compound  space group  case  theory  remark  defect formation enthalpy ΔHf [eV]
RbLiZnSe₂  I-4m2  neutral Zn antisite on the Li site (Zn_{Li}), 25-atom cell, from the pure elements  mBEEF  doubtful: it includes the strain energy of another functional's geometry  3.36